Na2AuH5 (I4mm, No. 107); PBEsol; elastic constant C13: 13.34 GPa; elastic constant C33: 34.44 GPa; elastic constant C44: 12.98 GPa; Poisson's ratio (Hill average): 0.246; longitudinal speed of sound in a polycrystal: 2.990 km/s; transverse speed of sound in a polycrystal: 1.736 km/s
Zn2BiSbO6 (R-3, No. 148); PBEsol+U+D3(BJ); elastic constant C13: 101.8 GPa; elastic constant C33: 173.4 GPa; elastic constant C44: 56.18 GPa; Poisson's ratio (Hill average): 0.331; longitudinal speed of sound in a polycrystal: 5.537 km/s; transverse speed of sound in a polycrystal: 2.784 km/s
BaAu2In (R-3m, No. 166); HSE06; elastic constant C13: 27.96 GPa; elastic constant C33: 58.31 GPa; elastic constant C44: 13.79 GPa; Poisson's ratio (Hill average): 0.326; longitudinal speed of sound in a polycrystal: 2.791 km/s; transverse speed of sound in a polycrystal: 1.419 km/s
Cs4BeP2 (R-3m); PBEsol; elastic constant C13: 6.19 GPa; elastic constant C33: 35.85 GPa; elastic constant C44: 5.35 GPa; Poisson's ratio (Hill average): 0.296; longitudinal speed of sound in a polycrystal: 2.612 km/s; transverse speed of sound in a polycrystal: 1.406 km/s